Calculated properties

| Formula | System | Method | Remark | Energy relative to the bulk β (C2/m) phase and free H2O at 0 K [meV per cation] |
|---|---|---|---|---|
| (100)-oriented freestanding β-Ga<sub>2</sub>O<sub>3</sub> (C2/m) film 6 cation layers thick | indexed with a = 12.2 Å, b = 3.0 Å, c = 5.8 Å, (2×1) slab, each surface with 2 adsorbed H<sub>2</sub>O per 35 Å² | r²SCAN on r²SCAN+rVV10 geometries | not checked against measurements | 6.7 |